Computed values

Li2ClF [P4/mmm, #123] was studied in GGA-PBE, where its calculated band-gap energy equals 6.62 eV.